{"compound": "scandium indium selenide Sc2InSe", "space_group": "P6_3/mmc, hexagonal", "system": "(11-20)-oriented surface, 7.3-Å-thick slab", "method": "DFT-HSE06", "calculated E_g [eV]": 0.00}
{"compound": "ordered MgHf0.5Zr0.5Ni2", "space_group": "Cmmm, orthorhombic", "method": "optPBE-vdW", "calculated E_g [eV]": 0.00}
{"compound": "ZrTeS4", "space_group": "C2/m", "system": "sheet, 2 layers", "method": "HSE06+D3", "calculated E_g [eV]": 1.67}
{"compound": "ordered MnCo4Al1.5In1.5", "space_group": "Pm, monoclinic", "method": "DFT-PBEsol", "calculated E_g [eV]": 0.00}
{"compound": "cadmium zinc telluride Cd2ZnTe3", "space_group": "C2, monoclinic", "system": "(100)-oriented surface, 20.2-Å-thick slab", "method": "GAM", "calculated E_g [eV]": 1.20}
{"compound": "Ca2AgN", "space_group": "Cmcm", "system": "(110) surface, 10.4 Å film", "method": "DFT-HSE06", "calculated E_g [eV]": 0.00}
{"compound": "Ta-W-Ru compound Ta6W5Ru", "space_group": "Immm, orthorhombic", "method": "DFT-HSE06", "calculated E_g [eV]": 0.00}
{"compound": "ordered Hg0.5Mg0.5Se", "space_group": "I-42d, tetragonal", "method": "DFT-HSE06", "calculated E_g [eV]": 1.67}
{"compound": "(11-20)-oriented ordered Hf0.5Ti0.5N surface", "space_group": "P6_3/mmc, hexagonal", "system": "7.7-Å-thick slab", "method": "DFT-r2SCAN", "calculated E_g [eV]": 0.00}
{"compound": "Hf-Rh-Pd-Al compound Hf3RhPd2Al3", "space_group": "P-62m, hexagonal", "system": "(10-10)-oriented surface, 6.2-Å-thick slab", "method": "DFT-HSE06", "calculated E_g [eV]": 0.00}
{"compound": "barium platinum silicide BaPtSi3", "space_group": "I4mm, tetragonal", "system": "(100)-oriented surface, 11.0-Å-thick slab", "method": "DFT-HSE06", "calculated E_g [eV]": 0.00, "experiment": "bulk BaPtSi3 (BaNiSn3 type, I4mm): band gap = 0 eV (a metal, no gap)"}
{"compound": "Au-Ag-Zn compound Au3Ag2Zn2", "space_group": "C2/m, monoclinic", "system": "(001)-oriented surface, 6.3-Å-thick slab", "method": "HISS", "calculated E_g [eV]": 0.00}